Calculated properties

La<sub>2</sub>Fe<sub>2</sub>CoPtB<sub>4</sub> (C222, no. 21) | r2SCAN+rVV10 | E<sub>mix</sub> (ref. LaFeCoB<sub>2</sub> and LaFePtB<sub>2</sub>, both I-4m2): -8.916 meV per atom